Q: What does DFT (r2SCAN) give for a neutral S vacancy in PtEr2S (space group Cmcm) (S-rich regime)?
A: The E_form is 4.97 eV.

Task: estimate the DFT (r2SCAN) result for a neutral Sn vacancy in Sn3AgLa3 (space group C2/m) (Sn-rich regime).
Answer: E_form 2.01 eV

Task: estimate the r2SCAN+rVV10 result for a neutral Te vacancy in Zn2GeTe4 (space group I-42m) (Te-rich regime).
Answer: E_form 1.81 eV

Task: estimate the r2SCAN+rVV10 result for a neutral O vacancy in GaBiO3 (space group Pcca) (O-rich regime).
Answer: E_form 4.16 eV